gas-phase reaction Sn(NH2)4 → Sn(NH2)3 + NH2 / a collision-limit estimate on ωB97M(2)//PBE0-D3(BJ) (remark: not checked against measurements) / log10 k_∞ (s⁻¹), upper bound, 200 °C: -15.9 / log10 k_∞ (s⁻¹), upper bound, 300 °C: -9.9 / log10 k_∞ (s⁻¹), upper bound, 400 °C: -5.7
gas-phase reaction GeH2Cl2 → GeH2Cl + Cl / a collision-limit estimate on ωB97M(2)//PBE0-D3(BJ) (remark: not checked against measurements) / log10 k_∞ (s⁻¹), upper bound, 200 °C: -27.1 / log10 k_∞ (s⁻¹), upper bound, 300 °C: -19.4 / log10 k_∞ (s⁻¹), upper bound, 400 °C: -14.0
the gas-phase reaction GaEt3(py) → GaEt3 + pyridine, py: pyridine / a collision-limit estimate on ωB97M-V//PBE0-D3(BJ) (remark: not checked against measurements) / log10 k_∞ (s⁻¹), upper bound, 200 °C: 9.6 / log10 k_∞ (s⁻¹), upper bound, 300 °C: 11.1 / log10 k_∞ (s⁻¹), upper bound, 400 °C: 12.2
gas-phase reaction ZrF2Cl2 → ZrF2Cl + Cl / a collision-limit estimate on PBE0-D3(BJ) (remark: not checked against measurements) / log10 k_∞ (s⁻¹), upper bound, 200 °C: -36.4 / log10 k_∞ (s⁻¹), upper bound, 300 °C: -27.1 / log10 k_∞ (s⁻¹), upper bound, 400 °C: -20.6
the gas-phase reaction AsMe2(OtBu) → AsMe2 + OtBu / a collision-limit estimate on ωB97M-V//PBE0-D3(BJ) (remark: not checked against measurements) / log10 k_∞ (s⁻¹), upper bound, 200 °C: -13.9 / log10 k_∞ (s⁻¹), upper bound, 300 °C: -8.1 / log10 k_∞ (s⁻¹), upper bound, 400 °C: -4.1
gas-phase reaction Ni(dmap)2 → Ni(dmap) + dmap, dmap: 1-dimethylamino-2-propoxo / a collision-limit estimate on r2SCAN-D4//PBE0-D3(BJ) (remark: not checked against measurements; a ground state's spin is unsure) / log10 k_∞ (s⁻¹), upper bound, 200 °C: -25.0 / log10 k_∞ (s⁻¹), upper bound, 300 °C: -16.7 / log10 k_∞ (s⁻¹), upper bound, 400 °C: -10.9
gas-phase reaction HfF4(NH2Me) → HfF4 + MeNH2 / a collision-limit estimate on CCSD(T)//PBE0-D3(BJ) (remark: not checked against measurements) / log10 k_∞ (s⁻¹), upper bound, 200 °C: 5.1 / log10 k_∞ (s⁻¹), upper bound, 300 °C: 7.3 / log10 k_∞ (s⁻¹), upper bound, 400 °C: 8.8
gas-phase reaction [Ca(NH2)2]2 → 2 Ca(NH2)2 / a collision-limit estimate on PBE0-D3(BJ) (remark: not checked against measurements) / log10 k_∞ (s⁻¹), upper bound, 200 °C: -12.0 / log10 k_∞ (s⁻¹), upper bound, 300 °C: -6.4 / log10 k_∞ (s⁻¹), upper bound, 400 °C: -2.5